Compound	Space group	Case	Functional	Remark	Result
trigonal B$_{2}$Al$_{4}$P$_{5}$As	P3m1	-0.75% biaxial strain in the (0001) plane	CHGNet 0.3.0 (machine-learned potential)	-	strain energy E$_{s}$ 0.559 meV per atom; average in-plane stress (σ$_{xx}$ + σ$_{yy}$)/2 (tensile > 0) -0.344 GPa
brownmillerite Sr$_{2}$In$_{2}$O$_{5}$	-	-1% uniaxial strain along [001]	PET-OMAD-S (machine-learned potential)	-	strain energy E$_{s}$ 0.598 meV per atom; applied uniaxial stress (σ > 0 for tension) -1.237 GPa
rhombohedral Mg$_{2}$CdZn$_{2}$Se$_{5}$	R3m	+1.5% biaxial strain in the (0001) plane	DFT-r2SCAN	-	strain energy E$_{s}$ 3.540 meV per atom; average in-plane stress (σ$_{xx}$ + σ$_{yy}$)/2 (tensile > 0) 1.468 GPa
tetragonal ordered In$_{0.75}$Ga$_{0.25}$As	P-4m2	+0.75% biaxial strain in the (110) plane	PET-OMAD-S (machine-learned potential)	-	strain energy E$_{s}$ 0.613 meV per atom; average in-plane stress (σ$_{xx}$ + σ$_{yy}$)/2 (tensile > 0) 0.506 GPa
trigonal Ba$_{3}$Au$_{2}$Zn$_{2}$As$_{4}$	P-3m1	+3% uniaxial strain along [1-100], other dimensions held	SevenNet-l3i5 (machine-learned potential)	-	strain energy E$_{s}$ 6.278 meV per atom; applied uniaxial stress (σ > 0 for tension) 2.373 GPa
B1 MgO	-	+1% uniaxial strain along [111]	DFT-PBEsol	-	strain energy E$_{s}$ 0.946 meV per atom; applied uniaxial stress (σ > 0 for tension) 3.308 GPa
HP-Bi$_{2}$O$_{3}$	-	+1.6% biaxial strain in the (10-10) plane	OFR2	-	strain energy E$_{s}$ 2.065 meV per atom; average in-plane stress (σ$_{xx}$ + σ$_{yy}$)/2 (tensile > 0) 1.490 GPa
monoclinic ordered Ge$_{0.625}$Si$_{0.375}$	Cm	-1% biaxial strain in the (010) plane	DFT (LDA)	-	strain energy E$_{s}$ 2.553 meV per atom; average in-plane stress (σ$_{xx}$ + σ$_{yy}$)/2 (tensile > 0) -1.885 GPa
rocksaline MgMoN$_{2}$	-	-2% uniaxial strain along [0001]	TM	-	strain energy E$_{s}$ 6.438 meV per atom; applied uniaxial stress (σ > 0 for tension) -10.49 GPa
tetragonal scheelite BiVO$_{4}$	-	+3% biaxial strain in the (110) plane	PET-OMAD-S+D3(BJ) (machine-learned potential)	-	strain energy E$_{s}$ 14.06 meV per atom; average in-plane stress (σ$_{xx}$ + σ$_{yy}$)/2 (tensile > 0) 5.909 GPa
roquesite (CuInS$_{2}$)	-	-1% biaxial strain in the (100) plane	WC	-	strain energy E$_{s}$ 1.057 meV per atom; average in-plane stress (σ$_{xx}$ + σ$_{yy}$)/2 (tensile > 0) -0.746 GPa
cubic LaNiBi	F-43m	+2.4% shear strain between [001] and [110]	DFT-r2SCAN	-	strain energy E$_{s}$ 1.196 meV per atom; σ$_{shear}$ 0.634 GPa
cubic BN	F-43m	+2% uniaxial strain along [001]	DFT-r2SCAN	-	strain energy E$_{s}$ 5.568 meV per atom; applied uniaxial stress (σ > 0 for tension) 15.24 GPa
hexagonal La3CuSnSe7 (lanthanum copper tin selenide)	P6_3	(0001) biaxial strain, ε∥ = +2.4%, ε⊥ = 0	DFT-r2SCAN	-	strain energy E$_{s}$ 11.17 meV per atom; average in-plane stress (σ$_{xx}$ + σ$_{yy}$)/2 (tensile > 0) 2.656 GPa
1T-HfS2	P-3m1	-0.75% uniaxial strain along [11-20]	r2SCAN+D3(BJ)	-	strain energy E$_{s}$ 0.636 meV per atom; applied uniaxial stress (σ > 0 for tension) -1.130 GPa
tetragonal MgC$_{2}$	P4$_{2}$/mnm	+0.8% biaxial strain in the (110) plane	DFT-PBEsol	-	strain energy E$_{s}$ 0.803 meV per atom; average in-plane stress (σ$_{xx}$ + σ$_{yy}$)/2 (tensile > 0) 1.550 GPa
monoclinic Sn$_{7}$Se$_{2}$Te$_{5}$	C2/m	+4.5% shear strain between [100] and [010]	PET-OMAD-S (machine-learned potential)	-	strain energy E$_{s}$ 9.423 meV per atom; σ$_{shear}$ 2.258 GPa
monoclinic Ga$_{2}$Al$_{4}$N$_{3}$As$_{3}$	Cm	+1.6% uniaxial strain along [100]	PET-MAD-S 1.6 (machine-learned potential)	doubtful: this method may have relaxed the cell to another structure than the given one	strain energy E$_{s}$ -1.176 meV per atom; applied uniaxial stress (σ > 0 for tension) -2.720 GPa
orthorhombic AlB$_{2}$PAs$_{2}$	Imm2	+3.6% uniaxial strain along [010]	DFT-r2SCAN	-	strain energy E$_{s}$ 13.82 meV per atom; applied uniaxial stress (σ > 0 for tension) 7.687 GPa
AlInSi2S6	Cm	-1.2% uniaxial strain along [100]	MACE-MPA-0+D3(BJ) (machine-learned potential)	-	strain energy E$_{s}$ 0.466 meV per atom; applied uniaxial stress (σ > 0 for tension) -0.620 GPa
trigonal ordered GaTe$_{0.125}$Se$_{0.875}$	P3m1	-1.5% uniaxial strain along [11-20]	rVV10	-	strain energy E$_{s}$ 1.441 meV per atom; applied uniaxial stress (σ > 0 for tension) -1.184 GPa
cubic BaTe	Pm-3m	-1% biaxial strain in the (001) plane	DFT-r2SCAN	-	strain energy E$_{s}$ 2.467 meV per atom; average in-plane stress (σ$_{xx}$ + σ$_{yy}$)/2 (tensile > 0) -0.959 GPa
monoclinic ordered Ga$_{0.25}$Al$_{0.75}$N	C2/m	-3% biaxial strain in the (001) plane	DFT-PBEsol	-	strain energy E$_{s}$ 29.28 meV per atom; average in-plane stress (σ$_{xx}$ + σ$_{yy}$)/2 (tensile > 0) -19.22 GPa
rhombohedral Sn$_{2}$O$_{3}$	R-3	+1.2% biaxial strain in the (0001) plane	rVV10	-	strain energy E$_{s}$ 2.516 meV per atom; average in-plane stress (σ$_{xx}$ + σ$_{yy}$)/2 (tensile > 0) 1.927 GPa
BiCuSeO	P4/nmm	+1.5% biaxial strain in the (001) plane, other dimensions held	PET-OMAD-S (machine-learned potential)	-	strain energy E$_{s}$ 4.815 meV per atom; average in-plane stress (σ$_{xx}$ + σ$_{yy}$)/2 (tensile > 0) 2.932 GPa
Al3AsSb2	I-4m2	+3% uniaxial strain along [001], other dimensions held	DFT-PBEsol	-	strain energy E$_{s}$ 6.339 meV per atom; applied uniaxial stress (σ > 0 for tension) 2.525 GPa
wurtzite AlN	P6$_{3}$mc	+1% uniaxial strain along [0001]	DFT-PBEsol	-	strain energy E$_{s}$ 1.010 meV per atom; applied uniaxial stress (σ > 0 for tension) 3.187 GPa
chalcostibite CuSbS$_{2}$	Pnma	+1.5% uniaxial strain along [100]	PET-MAD-S 1.6 (machine-learned potential)	-	strain energy E$_{s}$ 1.349 meV per atom; applied uniaxial stress (σ > 0 for tension) 1.375 GPa
orthorhombic ordered Sn$_{0.6}$Si$_{0.4}$	Imm2	+1% uniaxial strain along [010], other dimensions held	SevenNet-l3i5 (machine-learned potential)	-	strain energy E$_{s}$ 0.693 meV per atom; applied uniaxial stress (σ > 0 for tension) 0.758 GPa
orthorhombic K$_{3}$F$_{2}$Br	Immm	+1.5% uniaxial strain along [100]	SG4	-	strain energy E$_{s}$ 0.223 meV per atom; applied uniaxial stress (σ > 0 for tension) 0.292 GPa
β-CuCNS	P6$_{3}$mc	+1.8% shear strain between [0001] and [1-100]	DFT-PBEsol	-	strain energy E$_{s}$ 0.157 meV per atom; σ$_{shear}$ 0.168 GPa
tetragonal CsKIn$_{2}$Pb$_{2}$	P4mm	+1.12% shear strain between [100] and [001]	r2SCAN+rVV10	-	strain energy E$_{s}$ 0.069 meV per atom; σ$_{shear}$ 0.056 GPa